Simulation summary

According to AM05, orthorhombic Li3La3Pd2PtSi3 [#44] has a calculated bandgap of 0.3 eV.